DFT (r2SCAN) predicts that Hg2Zn3S4Te [Imm2, No. 44] has a volume of 24 Å^3/atom.
DFT-PBEsol gives Ni9CrSc2 [P4/mmm, No. 123] (under uniaxial strain of +0.5% in the [001] direction) a volume of 12 Å^3/atom.
r2SCAN+D3(BJ)+SOC predicts that Na2UF8 [I4/mmm] (+2.4% biaxial strain in the (001) plane) has a volume of 15 Å^3/atom.
DFT-PBEsol predicts that SrMgS2O8 [R-3] has a volume of 12 Å^3/atom.